DFT results

We ran PBEsol on MgAgCl3 (P21/m) and found that its energy relative to the R-3 structure is 5.19 meV/atom.
When COSe (R3m) (ε_biax = +1.5% in the (10-10) plane) is calculated with SevenNet-l3i5+D3(BJ) (machine-learned potential) (remark: without LO-TO splitting), the highest zone-center phonon is 2061 cm⁻¹.